Y4GaSi3 [Cm]
functional: r2SCAN
calculated energy gap: 0.0 eV

LuZr3In2 [P-3m1], on the lattice of HfZr3In2
functional: HSE06
calculated energy gap: 0.0 eV

Al2Sn2Se3S [Fmm2], -1.5% uniaxial strain along [010]
functional: HISS
calculated energy gap: 0.0 eV

YSeF [P-6m2]
functional: PBEsol
calculated energy gap: 1.3 eV

Ag2HgSiSe4 [Pmn21]
functional: r2SCANh+SOC
calculated energy gap: 1.0 eV

K2Mg2Si2O7 [P-31m]
functional: GW (G0W0 from r2SCAN)
calculated energy gap: 8.3 eV

Na2ZnCl4 [Cmmm]
functional: HSE06
calculated energy gap: 5.7 eV

ordered SnS1.5Se0.5 [P-3m1]
functional: r2SCAN
calculated energy gap: 1.5 eV

HfNbN2 [P63/mmc], on the lattice of HfZrN2
functional: HSE06
calculated energy gap: 0.0 eV

ordered Sc0.5Al0.5N [P4/mmm], -0.8% biaxial strain in the (001) plane
functional: DD-r2SCANH
calculated energy gap: 1.7 eV

Rh2PtAl3 [P4/mmm], on the lattice of Rh2CuAl3
functional: PBEsol
calculated energy gap: 0.0 eV

K4IClBr2 [I-4], +2.25% biaxial strain in the (001) plane, other dimensions held
functional: HSEsol
calculated energy gap: 4.9 eV

TlCuS [P4/nmm]
functional: r2SCAN+rVV10
calculated energy gap: 0.3 eV

La6LuScO2 [Fm-3m], +1% biaxial strain in the (001) plane
functional: HISS+SOC
calculated energy gap: 0.0 eV

Li3CeBi2 [P-3m1], +1.5% biaxial strain in the (10-10) plane, other dimensions held
functional: HISS
calculated energy gap: 0.5 eV

SrZn2Ga3 [P6/mmm]
functional: r2SCAN+rVV10
calculated energy gap: 0.0 eV